{"formula": "Mo3W2Nb2", "sg": "C2/m, No. 12", "case": "(100) face, 14.9 Å thick", "xc": "vdW-DF-cx", "theoretical band-gap energy [eV]": 0.0}
{"formula": "AlMn8Ti3", "sg": "P3m1, No. 156", "case": "vanadium replacing Ti (next to 3 Al, 12 Mn and 1 Ti), 1 in every 9 substituted", "xc": "DFT (LDA)", "density of states within about 0.4 eV of the Fermi energy [states/eV per atom]": 1.190}
{"formula": "AlSr3O4H", "sg": "I4/mcm, No. 140", "case": "neutral point defect Vac(Al), 36 atoms per supercell", "xc": "HSEsol", "theoretical maximum bandgap in the neighbourhood of the Fermi energy [eV]": 3.711, "theoretical gap between the highest occupied and lowest unoccupied levels [eV]": 1.536, "total magnetic moment per cell [μB]": 3, "maximum spin magnetic moment on a single atom [μB]": 0.737}
{"formula": "Cd2ZnS2Te", "sg": "Imm2", "case": "(100) surface, 6.2 Å film", "xc": "DFT-PBEsol", "remark": "doubtful: the cells may differ in a second way, such as a distortion that only some of them made, so their differences needn't come from the stated change", "electron affinity χ [eV]": 3.9}
{"formula": "ZnPdMgSr", "sg": "R3m, No. 160", "case": "point defect K(Sr), 1 in every 13 substituted", "xc": "MS0", "remark": "doubtful: it includes the strain energy of another functional's geometry", "ΔE_sub [eV]": 1.2}
{"formula": "Ca2Cu2Ga", "case": "(100) film, about 8 Å thick, with Ba for the outermost Ca", "xc": "DFT-r2SCAN", "workfunction [eV]": 2.1}
{"formula": "Ge5Si", "sg": "C2/m", "case": "(001) surface, 10.2 Å film, hydrogen-capped", "xc": "DFT-HSE06", "theoretical band-gap energy [eV]": 1.8}
{"formula": "WHfSi", "sg": "Pnma, No. 62", "case": "point defect Ir(W), 1 in every 8 substituted", "xc": "DFT-r2SCAN", "ΔE_sub [eV]": -0.2}
{"formula": "AlB2", "sg": "P6/mmm, No. 191", "case": "point defect Ir(Al), 1 in every 24 substituted", "xc": "DFT-r2SCAN", "length of lattice vector a [Å]": 2.996, "cell length c [Å]": 3.265, "average of the 12 shortest interatomic distances from the doping site [Å]": 2.411, "per-atom volume change ΔV/V0 [%]": 0.093}
{"formula": "Al5Rh6Mn", "sg": "Cmmm, No. 65", "case": "(010) face, 6.3 Å thick", "xc": "DFT-HSE06", "theoretical band-gap energy [eV]": 0.0}
{"formula": "NiAs-type TiSe", "sg": "P63/mmc", "case": "V substituting for Ti, 1 in 18", "xc": "r²SCAN+SOC", "ΔE_sub [eV]": 1.3}
{"formula": "GaIn2Sr4", "sg": "R-3m, No. 166", "case": "(10-11) face, 14.3 Å thick", "xc": "r²SCAN+D4", "surface energy [J m-2]": 0.7}